Calculated properties

Formula & Space group & Theory & Calculated band gap [eV] \\
\hline
ZnTaNbO6 & P1 & DFT-HSE06 & 5.19 \\